Computed values

We ran HSE on a complex of a Ta dopant on a Zr site and a Ca dopant on a Zr site in monoclinic ZrO₂ (charge 0, spin 1/2, about C1 symmetry, nucleus: O with 3 Zr at 2.06 to 2.23 Å, 2.61 Å from the atom with the most spin) (remark: this charge is never the stable one) and found that its principal ¹⁷O hyperfine value (smallest in size) is -3.03 MHz, its principal ¹⁷O hyperfine value (middle in size) is -3.55 MHz, its principal ¹⁷O hyperfine value (largest in size) is -40.3 MHz and its core-polarization part of the isotropic ¹⁷O hyperfine coupling is 10.4 MHz.